DFT results

compound & space group & system & theory & remark & result \\
\hline
V$_2$Ti$_3$ZrN$_6$ & Pmm2 & - & GGA-PBE & - & average DOS within approximately ±0.4 eV of the Fermi level 0.575 states/eV per atom \\
Mo$_3$NbS$_7$Se & P3m1 & - & GFN1-xTB (tight binding) & doubtful: it relaxed to a cell whose proportions differ from the given one's by over 8% & average DOS within approximately ±0.4 eV of the Fermi level 0.235 states/eV per atom \\
Zr$_4$Hf$_2$CB$_5$ & P3m1 & - & GGA-PBE & - & average DOS within approximately ±0.4 eV of the Fermi level 0.511 states/eV per atom \\
Mo$_3$Ti$_2$HfN$_6$ & P3m1 & - & MS2 & - & average DOS within approximately ±0.4 eV of the Fermi level 0.383 states/eV per atom \\
Si$_8$C$_7$Ge & Pm & - & PBE+D3 & - & average DOS within approximately ±0.4 eV of the Fermi level 0.077 states/eV per atom \\
NbTaC$_2$ & P$\bar{6}$ & - & GGA-PBEsol & - & average DOS within approximately ±0.4 eV of the Fermi level 0.581 states/eV per atom \\
SnGe$_7$Pb$_4$ & P3m1 & - & DFT-LDA & - & average DOS within approximately ±0.4 eV of the Fermi level 0.230 states/eV per atom \\
NiPd & R$\bar{3}$m & - & r2SCAN meta-GGA & - & average DOS within approximately ±0.4 eV of the Fermi level 0.718 states/eV per atom; spin polarisation near the Fermi level -55.53 %; highest spin magnetic moment among all atomic sites 1.036 Bohr magnetons \\
W$_2$HfN$_3$ & P2/m & - & AM05 & - & average DOS within approximately ±0.4 eV of the Fermi level 0.522 states/eV per atom \\
ZrHf$_2$Cr$_3$N$_6$ & Amm2 & under 12 GPa & WC & - & average DOS within approximately ±0.4 eV of the Fermi level 0.303 states/eV per atom; spin polarisation near the Fermi level 0.47 %; highest spin magnetic moment among all atomic sites 2.548 Bohr magnetons \\
Nb2TiVO8 & C2/m & +4.5% shear strain between [010] and [001] & GGA-PBEsol & - & average DOS within approximately ±0.4 eV of the Fermi level 0.461 states/eV per atom; spin polarisation near the Fermi level 52.78 %; highest spin magnetic moment among all atomic sites 1.598 Bohr magnetons; E(ε) − E(0) 6.825 meV atom⁻¹; τ$_{shear}$ 4.446 GPa \\
Si$_2$CGe & P3m1 & uniaxial strain ∥ [0001]: -2.25%, transverse dimensions constant & DFT-LDA & - & average DOS within approximately ±0.4 eV of the Fermi level 0.164 states/eV per atom \\
InB$_7$N$_8$ & Imm2 & - & rev-vdW-DF2 & - & average DOS within approximately ±0.4 eV of the Fermi level 0.047 states/eV per atom \\
Fe$_3$C (triiron carbide) & Pnma & (001) biaxial strain, ε = -2.4% & PW91 & - & average DOS within approximately ±0.4 eV of the Fermi level 1.016 states/eV per atom; spin polarisation near the Fermi level -1.76 %; highest spin magnetic moment among all atomic sites 1.716 Bohr magnetons \\
NiIr$_5$Ge$_3$Si$_3$ & Imm2 & - & WC & - & average DOS within approximately ±0.4 eV of the Fermi level 0.379 states/eV per atom \\
Zr$_3$HfSi$_8$ & Amm2 & at the lattice parameters of HfTi$_3$Si$_8$ & GGA-PBEsol & - & average DOS within approximately ±0.4 eV of the Fermi level 0.216 states/eV per atom \\